DFT results

PBEsol (partly with r²SCAN force constants) + T-matrix and Boltzmann transport gives an indium atom occupying a tin lattice site (In_Sn) in rutile stannic oxide (q = -1, w/o free-carrier scattering, directional avg.) (remark: the same calculation in r2SCAN missed its lab check on dopants that give free carriers; the defect's scattering is probably a little low) a defect concentration for a 10% reduction in lattice thermal conductivity at room temperature of 1.8e+20 cm^-3.
PBEsol (partly with r²SCAN force constants) + T-matrix and Boltzmann transport gives interstitial fluorine (F_i) in C (carbon) in Fd-3m (defects of charge +1, ignoring scattering from mobile carriers) (remark: the same calculation in r2SCAN missed its lab check on dopants that give free carriers; from a small supercell, whose images affect the defect strongly; rough, as an atom is too loosely held to be harmonic) a defect concentration for a 10% reduction in lattice thermal conductivity at room temperature of 3.9e+18 cm^-3 and a defect concentration for a 50% reduction in lattice thermal conductivity at room temperature of 5.6e+19 cm^-3.
PBEsol (partly with r²SCAN force constants) + T-matrix and Boltzmann transport predicts that a scandium atom occupying a silicon lattice site (Sc_Si) in β-silicon nitride (q = -1, w/o free-carrier scattering, directional avg.) (remark: the same calculation in r2SCAN missed its lab check on dopants that give free carriers; the defect's scattering is probably a little low; this method makes the pure crystal's conductivity far too high; a defect's relative effect may be much too large) has a defect concentration for a 10% reduction in lattice thermal conductivity at room temperature of 4.1e+18 cm^-3 and a defect concentration for a 50% reduction in lattice thermal conductivity at room temperature of 6e+19 cm^-3.
HSE06 (partly with r²SCAN force constants) + T-matrix and Boltzmann transport gives a niobium atom occupying a germanium lattice site (Nb_Ge) in zinc-blende GeSi in F-43m (ordered supercell, defect charge +1, Nb displaced from the lattice site after relaxation, excluding scattering by free carriers) (remark: the same calculation in r2SCAN missed its lab check on dopants that give free carriers; from a small supercell, whose images affect the defect strongly; the real, disordered material conducts heat much less well) a defect concentration for a 10% reduction in lattice thermal conductivity at room temperature of 3.2e+18 cm^-3 and a defect concentration for a 50% reduction in lattice thermal conductivity at room temperature of 4.3e+19 cm^-3.
r²SCAN + T-matrix and Boltzmann transport gives an antimony atom occupying a carbon lattice site (Sb_C) in 4H-silicon carbide (4H, hexagonal carbon site, +1 charge state, electron-phonon scattering neglected, isotropic average) (remark: this method missed its lab check on dopants that give free carriers; the defect's scattering is probably a little low) a defect concentration for a 10% reduction in lattice thermal conductivity at room temperature of 1.1e+18 cm^-3 and a defect concentration for a 50% reduction in lattice thermal conductivity at room temperature of 3.6e+19 cm^-3.
r²SCAN + T-matrix and Boltzmann transport predicts that a tantalum atom occupying a gallium lattice site (Ta_Ga) in α-gallium(III) oxide in R-3c (q = +2, w/o free-carrier scattering, directional avg.) (remark: this method missed its lab check on dopants that give free carriers; the defect's scattering is probably a little low) has a defect concentration for a 10% reduction in lattice thermal conductivity at room temperature of 3.9e+19 cm^-3 and a defect concentration for a 50% reduction in lattice thermal conductivity at room temperature of 7.6e+20 cm^-3.
HSE06 (partly with r²SCAN force constants) + T-matrix and Boltzmann transport predicts that a phosphorus atom occupying an oxygen lattice site (P_O) in wurtzite zinc(II) oxide in P6_3mc (q = -1, w/o free-carrier scattering, directional avg.) (remark: the same calculation in r2SCAN missed its lab check on dopants that give free carriers; the defect's scattering is probably a little low; the change in the bonds probably reaches beyond the atoms calculated) has a defect concentration for a 10% reduction in lattice thermal conductivity at room temperature of 1.8e+19 cm^-3 and a defect concentration for a 50% reduction in lattice thermal conductivity at room temperature of 3.2e+20 cm^-3.
PBEsol (partly with r²SCAN force constants) + T-matrix and Boltzmann transport gives Ge on Al's site in wurtzite AlN in P63mc (charge +1, no free-carrier scattering, averaged over directions) (remark: the same calculation in r2SCAN missed its lab check on dopants that give free carriers; the defect's scattering is probably a little low) a defect concentration for a 10% reduction in lattice thermal conductivity at room temperature of 9.1e+18 cm^-3 and a defect concentration for a 50% reduction in lattice thermal conductivity at room temperature of 1.3e+20 cm^-3.
HSE06 (partly with r²SCAN force constants) + T-matrix and Boltzmann transport predicts that a bromine atom occupying an oxygen lattice site (Br_O) in rock-salt magnesia (defects of charge +1, ignoring scattering from mobile carriers) (remark: the same calculation in r2SCAN missed its lab check on dopants that give free carriers; the defect's scattering is probably a little low) has a defect concentration for a 10% reduction in lattice thermal conductivity at room temperature of 2e+19 cm^-3 and a defect concentration for a 50% reduction in lattice thermal conductivity at room temperature of 3.4e+20 cm^-3.
PBEsol (partly with r²SCAN force constants) + T-matrix and Boltzmann transport gives a germanium atom occupying an aluminum lattice site (Ge_Al) in alpha-aluminum oxide (q = -1, w/o free-carrier scattering, directional avg.) (remark: the same calculation in r2SCAN missed its lab check on dopants that give free carriers; the defect's scattering is probably a little low) a defect concentration for a 10% reduction in lattice thermal conductivity at room temperature of 2.3e+19 cm^-3 and a defect concentration for a 50% reduction in lattice thermal conductivity at room temperature of 4.1e+20 cm^-3.
HSE06 (partly with r²SCAN force constants) + T-matrix and Boltzmann transport gives interstitial oxygen (O_i) in cubic aluminium phosphide (defects of charge -2, ignoring scattering from mobile carriers) (remark: the same calculation in r2SCAN missed its lab check on dopants that give free carriers; the defect's scattering is probably a little low) a defect concentration for a 10% reduction in lattice thermal conductivity at room temperature of 6.5e+18 cm^-3 and a defect concentration for a 50% reduction in lattice thermal conductivity at room temperature of 8.5e+19 cm^-3.
r²SCAN + T-matrix and Boltzmann transport gives a tin atom occupying an aluminum lattice site (Sn_Al) in zinc-blende aluminum arsenide (defects of charge +1, ignoring scattering from mobile carriers) (remark: this method missed its lab check on dopants that give free carriers; the defect's scattering is probably a little low) a defect concentration for a 10% reduction in lattice thermal conductivity at room temperature of 3.3e+18 cm^-3 and a defect concentration for a 50% reduction in lattice thermal conductivity at room temperature of 5.2e+19 cm^-3.